Calculated properties

Formula	Symmetry	Theory	Result
HfSnS4	R-3m	DFT (PBE)	energy of formation -0.6 eV/atom
Al2Ga3In3N8	P3m1, No. 156	GFN1-xTB (tight binding)	volume 14 Å³/atom